Calculated properties

When an ordered monolayer of the carboxylic acid C5H10O2 (R-COOH → RCOO* + ½ H2, R = butyl) on (111) face of bare nickel (3.85 molecules/nm², 1 per cell) is calculated with r2SCAN+rVV10 on rev-vdW-DF2 geometries (remark: not checked against measurements; uncertain by about 0.2 μB), the adsorbate-induced shift in the spin moment of the FM slab is 0.2 μB per molecule.